First-principles data

β-Si3N4(0001) with 6.0 NH2 and 6.0 NH per nm², etch step (*N)2(*NH)SiH + HF(g) + H2O(g) → (*N)2(*NH)SiF + H2(g) + H2O(g) (HF replacing H, with H2O as the proton's relay), 1.50 nm² cell | transition-state theory on RPBE//r²SCAN+rVV10 (remark: r2SCAN+rVV10 missed its lab check on barriers; a higher saddle may lie on the way) | log10(k/s⁻¹) for barrier crossing from the adsorbed state at 25 °C: -20.9 | log10(k/s⁻¹) for barrier crossing from the adsorbed state at 250 °C: -6.5 | log10(k/s⁻¹) for barrier crossing from the adsorbed state at 600 °C: 1.2
hydroxylated α-Al2O3(0001) slab carrying 15.3 bridging OH groups per square nanometre, reaction O-H* + Ti(OMe)4 → O-Ti(OMe)3* + MeOH (first ligand exchange), periodic cell with a 1.37 nm² cross section | transition-state theory on rev-vdW-DF2//r²SCAN+rVV10 (remark: r2SCAN+rVV10 missed its lab check on barriers; a higher saddle may lie on the way) | log10(k/s⁻¹) from the adsorbed state at 100 °C: 5.2 | log10(k/s⁻¹) from the adsorbed state at 200 °C: 6.6 | log10(k/s⁻¹) from the adsorbed state at 300 °C: 7.6 | log10(k/s⁻¹) from the adsorbed state at 400 °C: 8.2
H-precovered InN(0001), reaction site excepted, reaction C2H5* → H* + C2H4(g) (β-hydride elimination; the group's β H atom goes to the In atom that bore the alkyl) at two neighbouring top atoms (In-C2H5 and In-H), H on 3 of every 4 surface atoms, 1.30 nm² slab cell | transition-state theory on RPBE//r²SCAN+rVV10 (remark: not checked against measurements; the products lie above the transition state) | log10 of the rate constant in s⁻¹ at 400 °C: 4.8 | log10 of the rate constant in s⁻¹ at 550 °C: 6.3 | log10 of the rate constant in s⁻¹ at 700 °C: 7.3
RuAl(110) at a terrace F density of 4.0 per nm², etch step *RuF2 + *F → RuF3(g) (the Ru is an adatom, and takes F from the terrace), lateral cell area of 1.00 nm² | transition-state theory on RPBE//r²SCAN+rVV10 (remark: not checked against measurements; a higher saddle may lie on the way; its electronic state is in doubt; r2SCAN+rVV10's magnetism here may be an artefact; the products lie above the transition state) | log10 of the rate constant for crossing the barrier (in s⁻¹) at 25 °C: -2.2 | log10 of the rate constant for crossing the barrier (in s⁻¹) at 250 °C: 4.3 | log10 of the rate constant for crossing the barrier (in s⁻¹) at 600 °C: 7.8
a-SiO2 at a surface coverage of 4.1 OH/nm², reaction O-H* + O-SnI3* → (O)2SnI2* + HI (later ligand exchange; following O-H* + SnI4 → O-SnI3* + HI; the grafted Sn is bonded to one O of the surface), periodic cell with a 1.45 nm² cross section | transition-state theory on HSE06-D3(BJ)//r²SCAN+rVV10 with a ωB97M-V cluster correction (remark: r2SCAN+rVV10 missed its lab check on barriers; one patch of a glass that a learned potential made) | log₁₀(k/s⁻¹) for barrier crossing at 100 °C: -7.8 | log₁₀(k/s⁻¹) for barrier crossing at 200 °C: -3.5 | log₁₀(k/s⁻¹) for barrier crossing at 300 °C: -0.7 | log₁₀(k/s⁻¹) for barrier crossing at 400 °C: 1.3
GaSb (110) surface, otherwise clean, reaction C2H5* + H* → C2H6(g) (recombinative desorption) at two top atoms that face each other across a trough (Ga-C2H5 and Sb-H), 1.58 nm² slab cell | transition-state theory on ωB97M-V//r²SCAN+rVV10 (remark: r2SCAN+rVV10 missed its lab check on barriers) | log10 of the rate constant in s⁻¹ at 400 °C: 2.7 | log10 of the rate constant in s⁻¹ at 550 °C: 4.5 | log10 of the rate constant in s⁻¹ at 700 °C: 5.8
hydroxylated cubic bixbyite In2O3(111) with 3.4 bridging OH groups per nm², reaction O-H* + InMe2Cl → O-InMeCl* + CH4 (first ligand exchange), 1.78 nm² slab cell | transition-state theory on r²SCAN+rVV10 (remark: this method missed its lab check on barriers; a higher saddle may lie on the way) | log10(k/s⁻¹) from the adsorbed state at 100 °C: -3.3 | log10(k/s⁻¹) from the adsorbed state at 200 °C: 0.4 | log10(k/s⁻¹) from the adsorbed state at 300 °C: 2.9 | log10(k/s⁻¹) from the adsorbed state at 400 °C: 4.6
monoclinic HfO2(001) hydroxylated to 7.6 bridging OH/nm², reaction O-H* + (O)2Zr(NMe2)2* → (O)3Zr(NMe2)* + HNMe2 (later ligand exchange; following O-H* + Zr(NMe2)4 → O-Zr(NMe2)3* + HNMe2 and then O-H* + O-Zr(NMe2)3* → (O)2Zr(NMe2)2* + HNMe2; the grafted Zr is bonded to three O of the surface), periodic cell with a 1.06 nm² cross section | transition-state theory on r²SCAN+rVV10 (remark: this method missed its lab check on barriers; may be largely strain) | log₁₀(k/s⁻¹) for barrier crossing at 100 °C: 4.0 | log₁₀(k/s⁻¹) for barrier crossing at 200 °C: 6.1 | log₁₀(k/s⁻¹) for barrier crossing at 300 °C: 7.4 | log₁₀(k/s⁻¹) for barrier crossing at 400 °C: 8.4
clean Al(111), reaction AlMe2(OiPr) → AlMe(OiPr)* + Me* (dissociative adsorption), 1.10 nm² slab cell | transition-state theory on r²SCAN+rVV10 (remark: this method missed its lab check on barriers) | log10(k/s⁻¹) from the adsorbed state at 100 °C: 4.0 | log10(k/s⁻¹) from the adsorbed state at 200 °C: 5.9 | log10(k/s⁻¹) from the adsorbed state at 300 °C: 7.1 | log10(k/s⁻¹) from the adsorbed state at 400 °C: 7.9
pristine (001) facet of monoclinic-phase ZrO2, etch step *Zr + *OH + HCl(g) → *Zr-Cl + H2O(g) (HCl turning OH into H2O; once the site has reacted with 1 HCl), periodic slab with a lateral area of 1.07 nm² | transition-state theory on rev-vdW-DF2//r²SCAN+rVV10 (remark: not checked against measurements; a lower path may exist; the reference surface relaxed to a lower form; the surface is metastable, as it has a lower form; this method's largest rise lies between other states) | log10(k/s⁻¹) for barrier crossing from the adsorbed state at 25 °C: 6.9 | log10(k/s⁻¹) for barrier crossing from the adsorbed state at 250 °C: 9.0 | log10(k/s⁻¹) for barrier crossing from the adsorbed state at 600 °C: 10.1
(100) surface of Si0.5Ge0.5 in the 2×1 reconstruction with one Cl at each end of every dimer, etch step (*Ge)GeCl3 + *Si-Cl → *Ge-*Si + GeCl4(g), where the two that stay were already bonded before the step (GeCl4 leaving, with a neighbour's Cl; once the site has reacted with 2 HCl), Ge center with initial d(Ge–Cl) = 2.15, 2.15, 2.16 Å and d(Ge–Ge) = 2.49 Å, breaking the 2.49 Å bond, cell area 1.22 nm² | transition-state theory on HSE06-D3(BJ)//r²SCAN+rVV10 (remark: r2SCAN+rVV10 missed its lab check on barriers; includes the strain of a crowded layer; its electronic state is in doubt; one random arrangement of the alloy; the products lie above the transition state) | log10(k/s⁻¹) for barrier crossing at 25 °C: -14.8 | log10(k/s⁻¹) for barrier crossing at 250 °C: -2.4 | log10(k/s⁻¹) for barrier crossing at 600 °C: 4.3
Ta(110) with a terrace F density of 0.8 per nm², etch step *Ta + *F → TaF(g) (the Ta is an adatom, and takes F from the terrace), lateral cell area of 1.23 nm² | transition-state theory on RPBE//r²SCAN+rVV10 (remark: not checked against measurements; a higher saddle may lie on the way; the products lie above the transition state) | log10 of the rate constant for crossing the barrier (in s⁻¹) at 25 °C: 0.4 | log10 of the rate constant for crossing the barrier (in s⁻¹) at 250 °C: 5.9 | log10 of the rate constant for crossing the barrier (in s⁻¹) at 600 °C: 8.8
GaAs (110) surface, otherwise clean, reaction H* + H* → H2(g) (recombinative desorption) at two bonded surface atoms (In-H and As-H), 1.35 nm² slab cell | transition-state theory on ωB97M-V//r²SCAN+rVV10 (remark: r2SCAN+rVV10 missed its lab check on barriers; a higher saddle may lie on the way) | log10 of the rate constant in s⁻¹ at 400 °C: 0.6 | log10 of the rate constant in s⁻¹ at 550 °C: 2.9 | log10 of the rate constant in s⁻¹ at 700 °C: 4.5
2×1-reconstructed clean Si(001), reaction SiH2Cl2(g) → SiHCl2* + H* (dissociative adsorption) at the two atoms of one dimer (bare Si and bare Si), 2.36 nm² slab cell | transition-state theory on r²SCAN+rVV10 (remark: this method missed its lab check on barriers) | log10(k/s⁻¹) from the adsorbed state at 400 °C: 10.0 | log10(k/s⁻¹) from the adsorbed state at 600 °C: 10.4
OH-terminated amorphous Ta2O5 (4.7 OH/nm²), reaction O-H* + AlMe2(OiPr) → O-AlMe(OiPr)* + CH4 (first ligand exchange), 1.27 nm² slab cell | transition-state theory on RPBE//r²SCAN+rVV10 (remark: r2SCAN+rVV10 missed its lab check on barriers; one patch of a glass that a learned potential made) | log10(k/s⁻¹) from the adsorbed state at 100 °C: 6.9 | log10(k/s⁻¹) from the adsorbed state at 200 °C: 7.9 | log10(k/s⁻¹) from the adsorbed state at 300 °C: 8.5 | log10(k/s⁻¹) from the adsorbed state at 400 °C: 9.0
diamond(111) otherwise covered with H, reaction CH3* + H* → CH4(g) (recombinative desorption) at two neighbouring top atoms (C-CH3 and C-H), periodic cell with a 0.88 nm² cross section | transition-state theory on r²SCAN+rVV10 (remark: this method missed its lab check on barriers; a spin crossing wasn't calculated) | log₁₀(k/s⁻¹) for barrier crossing at 700 °C: -1.9 | log₁₀(k/s⁻¹) for barrier crossing at 900 °C: 1.1 | log₁₀(k/s⁻¹) for barrier crossing at 1100 °C: 3.3